hydrogenated amorphous silicon carbonitride (SiCN:H) with 39% H (modelled as Si36N22C28H54), one Ne atom | transition-state theory on PBE0-D3(BJ) on r2SCAN+rVV10 geometries (remark: not checked against measurements; the glass is a bond-switching model; uncertain by an order of magnitude or more; a real film may be far more permeable) | log10 of the permeability in mol/(m s Pa) (dilute gas, 25 °C, median over 5 cells) -16.5 | log10 of the permeability in mol/(m s Pa) (dilute gas, 200 °C, median over 5 cells) -15.4 | log10 of the permeability in mol/(m s Pa) (dilute gas, 400 °C, median over 5 cells) -14.8
wz-AlN:Mg,Ta with 16.7% Mg and 8.33% Ta as percentages of all cation sites, (0001) film at -3% biaxial strain, one quasi-random Al36Mg8Ta4N48 cell, uniform polarization reversal through the layered hexagonal structure | DFT (LDA) (remark: the same calculation in r2SCAN+rVV10 missed its lab check; real films switch at far lower fields) | intrinsic coercive field from the path's steepest slope (forward) 43.1 MV/cm | intrinsic coercive field from the path's steepest slope (backward) 41.6 MV/cm
adsorbed CHCO on Rh(111) with preadsorbed O at 6.0 atoms/nm², 1.01 nm² cell | optB88-vdW//rev-vdW-DF2 (remark: the same calculation in rev-vdW-DF2 missed its lab check on clean surfaces) | formation energy (against CH4(g), H2O(g) and H2(g)) 2.96 eV | change in adsorption energy from the clean surface (positive if weaker) 0.55 eV
bare W(110), reaction MoO2Cl2 → MoOCl2* + O* at a full inhibitor layer of butanal (bound by butanal → C4H7O* + ½ H2; 4.0 per nm²), 1.48 nm² cell, gas at 10 Pa | transition-state theory on r2SCAN+rVV10 (remark: not checked against measurements; the inhibitors move aside, over an unknown barrier; with estimated vibrations) | log10 of the reverse rate constant in s⁻¹ (400 °C) 12.0 | log10 of the forward rate per site in s⁻¹, ignoring the reverse reaction (400 °C) 4.2
Ge_Ir defect 2.2 Å below the Ir(111) surface | r2SCAN+rVV10 on rescaled rev-vdW-DF2 geometries (remark: the same calculation in rev-vdW-DF2 missed its lab check on pure metals) | substitution energy (Ge taken from solid Ge, Ir returned to solid Ir) 0.14 eV | segregation energy (from the like site 4.4 Å deep, negative if this site is favored) -0.39 eV
amorphous 4:1:1 indium-gallium-zinc oxide, O atom (bonded to 2 In, 1 Ga and 1 Zn; 3.48 Å from the defect) at interstitial H (charge -1; as a hydroxyl; nearest metals Zn at 2.2 Å, In at 2.4 Å, In at 2.6 Å, Ga at 2.7 Å and Zn at 3.2 Å) | LAK on r2SCAN geometries (remark: such values missed their lab check; a learned potential made the glass; the structure isn't a minimum in HSE06; metals trap two of the electrons, and in HSE06 such forms are almost never as stable as charge +1; includes a lasting rearrangement of the glass) | quadrupole coupling C_Q of ¹⁷O -2.98 MHz
process Ti(NH)I(a) → Ti(HI)N(a) at the N/Ti-terminated TiN(100) surface | rev-vdW-DF2 (remark: this method missed its lab check) | activation barrier from the adsorbed reactant 3.02 eV
gas-phase dissociative electron attachment e⁻ + Ir(acac)(CO) → Ir(CO)⁻ + acac, acac: acetylacetonato | ωB97M-V//ωB97X-D3(BJ) (remark: not checked against measurements) | thermochemical threshold energy at 0 K 2.62 eV
amorphous 2:1:1 indium-gallium-zinc oxide, In atom (bonded to 5 O; to 6 O without the defect; 2.29 Å from the defect) at an O vacancy (charge +2; the missing O was bonded to 2 In and 2 Zn; nearest metals Zn at 1.8 Å, Zn at 2.1 Å, In at 2.3 Å, In at 2.7 Å and Ga at 3.3 Å) | DFT-r2SCAN (remark: such values missed their lab check, which had only other elements; a learned potential made the glass; includes a lasting rearrangement of the glass) | quadrupole coupling C_Q of ¹¹⁵In 198 MHz | field-gradient asymmetry η 0.86
free-standing ZrO2 slab (parent phase: non-polar orthorhombic Pbcn, orientation: (011), cation layers: 8), indexed on a 5.0 × 5.6 × 5.2 Å cell, with 2 H2O taken up on each face per 38 Å² cell | r2SCAN+rVV10 (remark: not checked against measurements; the Pbcn crystal isn't quite a minimum; it may have no barrier to the lower form; only metastable) | spacing between cation layers 1 and 2 (counted from the surface, mean of both faces) 1.825 Å | spacing between cation layers 2 and 3 (counted from the surface, mean of both faces) 1.912 Å | spacing between cation layers 3 and 4 (counted from the surface, mean of both faces) 1.897 Å | spacing between cation layers 4 and 5 (counted from the surface, mean of both faces) 1.911 Å
loss of one Cl atom from adsorbed AlH2Cl to the surface, forming AlH2* and Cl*, on Al-terminated Al3Ti(110) | rev-vdW-DF2 | Al-Cl distance in the transition state (breaking bond) 3.03 Å | magnitude of the transition state's imaginary frequency (rigid slab) 75 cm-1 | net Bader charge on the adsorbate in the transition state -1.32 e | zero-point correction to the forward barrier -0.04 eV
a shorted capacitor of tetragonal (P4mm) KNbO3 (001) between TiC(001) electrodes, 17 cation planes thick, ending in NbO2, rock-salt TiC strained to fit the film, abrupt single-domain model, planes counted from the interface that the polarization points away from | r2SCAN+rVV10 (remark: not checked against measurements; the electrode is strained by up to 8.1%) | mean cation Bader charge in cation plane 7 2.85 e | mean cation Bader charge in cation plane 8 0.83 e | mean cation Bader charge in cation plane 9 2.85 e | mean cation Bader charge in cation plane 10 0.83 e | mean cation Bader charge in cation plane 11 2.85 e | mean cation Bader charge in cation plane 12 0.83 e
rutile modification of TiO2, (100) film strained 25% of the way to the lattice of MoO2, space group Pnnm | DD-PBE0 on r2SCAN+rVV10 geometries (remark: not checked against measurements) | computed band gap 3.0 eV
ScSi(010) slab with one F atom substituted at the Si site 5.4 Å below its Sc-terminated surface, axes c < a < b, F relaxes off the site | BEEF-vdW on rescaled rev-vdW-DF2 geometries (remark: the same calculation in rev-vdW-DF2 missed its lab check on pure metals) | substitution energy (F taken from gaseous HF minus ½ H2, Si returned to solid Si) 0.33 eV
InGaZnO4 quenched into the amorphous state at 270 K ps⁻¹, O atom (bonded to 1 In, 1 Ga and 1 Zn; 2.69 Å from the defect) at an O vacancy holding one H (charge -1; as H on metal; the missing O was bonded to 2 In, 1 Ga and 1 Zn; nearest metals Ga at 1.8 Å, Zn at 1.9 Å, In at 2.3 Å, In at 3.5 Å and In at 3.6 Å) | LAK on r2SCAN geometries (remark: such values missed their lab check; a learned potential made the glass; metals trap two of the electrons, and in HSE06 such forms are almost never as stable as charge +1; includes a lasting rearrangement of the glass) | quadrupole coupling C_Q of ¹⁷O 2.24 MHz
gas-phase dissociative ionization e⁻ + TaCl5(NMe3) → TaCl4(NMe3) + Cl⁺ + 2 e⁻ | ωB97M-V//ωB97X-D3(BJ) (remark: not checked against measurements) | thermochemical threshold energy at 0 K 16.35 eV